First-principles data

formula; case; functional; remark; result
reaction H₂* + O* → OH* + H* on Ru(0001) precovered with 7.9 O per nm²; slab area 1.02 × 10⁻¹⁴ cm² per cell; rev-vdW-DF2; this method missed its lab check on clean surfaces' barriers; "ΔE‡ from the separately adsorbed reactants 0.71 eV; activation barrier for the back reaction starting from separately adsorbed products 0.90 eV; ΔΔE_TS (covered − clean, each vs. gas phase) 0.69 eV"
surface reaction NH₂* + O* ⟶ NH* + OH* on the Mo(110) slab; -; optB88-vdW//rev-vdW-DF2; the same calculation in rev-vdW-DF2 missed its lab check; ΔE‡ from the separately adsorbed reactants 1.07 eV